Computed values

Crystal & System & Theory & Remark & Shift in adsorption energy vs. the clean surface (positive if weaker) [eV] \\
\hline
HF on Ru(0001) with 9.8 preadsorbed O atoms per nm² & 1.02 nm² cell & rev-vdW-DF2 & this method missed its lab check on clean surfaces; it binds differently on the clean surface & -0.24 \\
Mo(cyclo[C(CHCH3)CHCHCHCHCH])(PhEt) adsorbed on Mo(110) precovered with 4.6 CN per nm² & 1.75 nm² cell, PhEt: ethylbenzene & rev-vdW-DF2 & this method missed its lab check on clean surfaces; it binds differently on the clean surface & 3.23 \\